First-principles data

Q: What does HSE06 give for the (010) surface of SrCa5O6 [C2/m] (10.3 Å film)?
A: The calculated minimum direct band gap is 3.327 eV.